DFT results

NH2NH on Ru(0001) in the presence of preadsorbed EtCp (1.3 ligands/nm²), cell cross-section 1.59 nm^2 | rev-vdW-DF2 (remark: this method missed its lab check on clean surfaces) | energy of formation from NH3(g) and H2(g): 0.27 eV